{"formula": "V3Rh on ZnO(10-10)", "xc": "DFT (r2SCAN)", "energy per unit interface area [J/m^2]": 1.34}
{"formula": "hexagonal Ti2InN(10-10)/tetragonal ZrSiO4(110) interface", "xc": "r2SCAN+rVV10 with HSE06 band edges", "remark": "this method failed a lab check: a barrier's change between two metals on one substrate", "Ec − EF at the interface [eV]": 1.35, "EF − Ev at the interface [eV]": 5.14}
{"formula": "La0.5Bi0.5LuO3/Sr0.5Pb0.5ZrO3 on La0.5Bi0.5LuO3(001)", "xc": "a dielectric-dependent hybrid with spin–orbit coupling", "valence band step from Sr0.5Pb0.5ZrO3 to La0.5Bi0.5LuO3 [eV]": -0.213, "calculated bandgap of La0.5Bi0.5LuO3 [eV]": 3.986, "calculated bandgap of Sr0.5Pb0.5ZrO3 [eV]": 4.438}
{"formula": "P63/m Si3N4(0001) on monolayer GaSe", "xc": "r2SCAN+rVV10", "remark": "an idealized interface; this method failed its lab check", "inverse interface capacitance 1/Ci (ions frozen) [m²/F]": 1.9, "extra SiO₂-equivalent thickness with electronic screening only [Å]": 0.6}
{"formula": "4H-SiC covered by a-TiO1.22N0.52", "xc": "dielectric-dependent PBE0", "remark": "a learned potential made the glass", "calculated forbidden gap width of the dielectric [eV]": 3.085}
{"formula": "AlSb/In0.25Ga0.75As0.5Sb0.5 heterostructure, pseudomorphic on GaSb(110)", "xc": "HSE06 with spin–orbit coupling", "conduction band step from AlSb to In0.25Ga0.75As0.5Sb0.5 [eV]": -1.082, "valence band step from In0.25Ga0.75As0.5Sb0.5 to AlSb [eV]": -0.202, "calculated bandgap of AlSb [eV]": 1.433, "calculated bandgap of In0.25Ga0.75As0.5Sb0.5 [eV]": 0.149}
{"formula": "ThO2(110) with a Li(110) overlayer", "xc": "r2SCAN+rVV10", "remark": "this method failed a lab check: a work of adhesion's change between two substrates", "reversible work per unit area to separate the interface into two free surfaces [J/m^2]": 1.24, "Wad (capped at 2γ_metal) [J/m^2]": 1.10, "θc [deg]": 0}
{"formula": "IrSi on SiGe(001)", "xc": "DFT (r2SCAN)", "energy per unit interface area [J/m^2]": 1.16}
{"formula": "monoclinic ScAl3N4(010)/hexagonal MoN(11-20) junction", "xc": "r2SCAN+rVV10", "remark": "this method missed its lab check", "out-of-plane static dielectric constant of the film material (bulk value)": 9.08, "optical permittivity ε_opt of the film material (bulk crystal, along the film normal)": 4.82}
{"formula": "tetragonal Ni3P(100)/tetragonal Ta2B(211) junction", "xc": "r2SCAN+rVV10", "work per unit area to separate the interface into two free surfaces [J/m^2]": 4.79, "minimum interfacial distance [Å]": 2.07, "Φ(Ni3P) − Φ(Ta2B) [eV]": 0.17}
{"formula": "cubic SrTl(111)/trigonal Ge2As2Te5(0001) junction", "xc": "r2SCAN+rVV10", "minimum interfacial distance [Å]": 2.97, "interfacial dipole shift [eV]": -1.15}
{"formula": "RuGa deposited on α-Ga2O3(11-20)", "xc": "DFT (r2SCAN)", "energy per unit interface area [J/m^2]": 1.19}